- PtPdTe4 (space group #10), neutral Te vacancy (V_Te) (next to 2 Pd and 1 Pt), 24 atoms per supercell: PBEsol mean outward shift of the defect site's first shell of neighbours 0.059 Å, largest shift of a host atom 0.132 Å
- Ga2TeSe (space group P3m1), neutral Te vacancy (site 2 of 2), 32-atom cell: PBE+D3(BJ) mean outward shift of the defect site's first shell of neighbours -0.296 Å, largest shift of a host atom 0.310 Å
- NbTi3Si4 (space group #47), neutral Nb vacancy (V_Nb), 32 atoms per supercell: PBE mean outward shift of the defect site's first shell of neighbours -0.069 Å, largest shift of a host atom 0.125 Å
- SrFe2As2 (space group #139), neutral Fe vacancy (V_Fe), 25 atoms per supercell: PBEsol mean outward shift of the defect site's first shell of neighbours -0.169 Å, largest shift of a host atom 0.184 Å
- Zn5SSe4 (space group Cm), neutral Se vacancy (site 1 of 4), 30-atom cell: PBE mean outward shift of the defect site's first shell of neighbours -0.167 Å, largest shift of a host atom 0.723 Å
- Sr2GaAl2Ge (space group #25), neutral Al vacancy (V_Al) (next to 2 Ga and 1 Ge), 24 atoms per supercell: PBEsol mean outward shift of the defect site's first shell of neighbours -0.090 Å, largest shift of a host atom 0.116 Å
- ordered Mg0.75Zn0.25O (space group #221), neutral Zn on the Mg site (Zn_Mg), 32 atoms per supercell: PBE mean outward shift of the defect site's first shell of neighbours 0.028 Å, largest shift of a host atom 0.031 Å
- ordered Ti2In0.5Al0.5C (space group #187), neutral C vacancy (V_C), 32 atoms per supercell: LDA mean outward shift of the defect site's first shell of neighbours 0.063 Å, largest shift of a host atom 0.067 Å